Computed values

Within PBEsol, Ag substituting for Si at the (011) twin boundary in C54 TiSi2 (0.88 solutes/nm², a < b < c setting) (remark: not checked against measurements) is found to have a segregation energy from the same sort of site in bulk TiSi2 (negative if bound) (most stable site) of -0.36 eV.